| Compound | Space group | Functional | Remark | Energy of mixing ΔE<sub>mix</sub> (reference states: K<sub>2</sub>PtBr<sub>4</sub> and K<sub>2</sub>PtI<sub>4</sub>, both in space group P4/mmm) [meV per atom] |
|---|---|---|---|---|
| K2PtIBr3 | Amm2 | LDA | doubtful: it includes the strain energy of another functional's geometry | 1.086 |